First-principles data

bare NiSi(010), in the setting Pnma, whose b is the shortest axis, surface Ni atom (bonded to 4 Si, and to C and In of the adsorbate; 0.4 Å above the adsorbate-free surface's top heavy atom) beside intact adsorbed InMe3, coverage 0.89 per nm² | r²SCAN ΔSCF on r²SCAN+rVV10 geometries (remark: its lab check passed, but had no case like this; the thin slab distorts; the surface is metastable, as it has a lower form; partly dissociated, with a bond stretched by over 18%; at best metastable, as a reacted form is lower) | ΔE$_B$(Ni 2p3/2) relative to the substrate line -0.55 eV | Ni 2p3/2 XPS shift due to initial-state effects, measured from the substrate's own peak -0.50 eV | relaxation contribution to the Ni 2p3/2 chemical shift with respect to the substrate peak -0.05 eV